First-principles data

According to OFR2, a V_O⁰ center (site 4 of 8) in MgAl10O16 in R3m (vs. pure elements, 27 atoms/cell) has a formation energy E_f of 6.64 eV.

At the DFT-HSE06 level, a V_Pd⁰ center (site 2 of 4) in Pd9Cu2Bi in P4/mmm (vs. pure elements, 24 atoms/cell) (remark: doubtful: it includes the strain energy of another functional's geometry) shows a formation energy E_f of 1.13 eV.

At the DFT-PBEsol level, an Al_Rh⁰ center in RuRhCoAl in P3m1 (vs. pure elements, 36 atoms/cell) shows a formation energy E_f of -0.30 eV.

At the DFT-PBEsol level, a V_Ga⁰ center in ordered In0.6Ga0.4P0.4Sb0.6 in C2 (vs. pure elements, 30 atoms/cell) shows a formation energy E_f of 2.49 eV.

According to DFT-HSE06, a V_Te⁰ center (site 4 of 4) in ordered Mg0.125Cd0.875Te in Fmm2 (vs. pure elements, 32 atoms/cell) has a formation energy E_f of 3.17 eV.

According to r2SCAN+SOC, a Kr_i⁰ center in Ba2Au5As3 in P-4m2 (vs. pure elements, 30 atoms/cell) (remark: doubtful: it includes the strain energy of another functional's geometry) has a formation energy E_f of 3.00 eV.

According to HSE06+D3(BJ), a V_Mo⁰ center (site 4 of 4) in ordered MoS1.75Te0.25 in P3m1 (vs. pure elements, 36 atoms/cell) (remark: doubtful: it includes the strain energy of another functional's geometry) has a formation energy E_f of 4.94 eV.

According to DFT-PBEsol, a V_Fe⁰ center (next to 2 Fe, 6 Ga and 3 Mo) in MoFeGa in P-62m (vs. pure elements, 27 atoms/cell) has a formation energy E_f of 1.50 eV.

At the DFT-r2SCAN level, a V_Si⁰ center in Ta2RuCoSi2 in R-3m (vs. pure elements, 24 atoms/cell) shows a formation energy E_f of 1.84 eV.

According to DFT-HSE06, a V_Si⁰ center (next to 4 Nb, 5 Si and 1 W) in ordered NbW0.5Mo0.5Si4 in Cmm2 (vs. pure elements, 36 atoms/cell) (remark: doubtful: it includes the strain energy of another functional's geometry) has a formation energy E_f of 3.42 eV.

According to mBEEF, a V_Se⁰ center (site 1 of 5) in Sb2SnSe5 in P1 (vs. pure elements, 32 atoms/cell) (remark: doubtful: it includes the strain energy of another functional's geometry) has a formation energy E_f of 1.01 eV.

At the GAM level, a H_i⁰ center in HfZrN2O in I4mm (vs. pure elements, 25 atoms/cell) shows a formation energy E_f of 1.49 eV.

At the DFT-PBEsol level, a V_O⁰ center (next to 1 In, 1 Ir and 1 Sc) in Sc2IrInO8 in Cmmm (vs. pure elements, 24 atoms/cell) shows a formation energy E_f of 2.06 eV.

At the DFT-PBEsol level, a Sb_Ca⁰ center in Ca2Pt3Sb in R-3m (vs. pure elements, 24 atoms/cell) shows a formation energy E_f of 1.80 eV.

At the DFT-r2SCAN level, a V_Ni⁰ center (site 2 of 3) in Y2Ni4CuAs3 in P-4m2 (vs. pure elements, 30 atoms/cell) shows a formation energy E_f of 0.49 eV.

At the DFT-HSE06 level, a neutral Se vacancy in Cd4SSeTe2 in P-4m2 (32-atom cell, from the pure elements) (remark: doubtful: it includes the strain energy of another functional's geometry) shows a formation energy E_f of 2.87 eV.